GGA-PBEsol predicts that Pca2₁ HfO2 with 3.12% Y on cation sites and 1.56% H on anion sites (stress-free, one quasi-random Hf31YO63H cell, uniform polarization reversal through the tetragonal structure) (remark: the same calculation in r2SCAN+rVV10 missed its lab check; real films switch at far lower fields) has an intrinsic coercive field for forward switching, from the steepest slope of the energy path of 16.6 MV/cm and an intrinsic coercive field from the maximum slope of the switching path, backward of 16.3 MV/cm.